First-principles data

Compound  Space group  Functional  Energy relative to the Pmn21 phase [meV atom⁻¹]
monoclinic ordered Ga0.5Al0.5N  Pm, No. 6  PBE  -0.090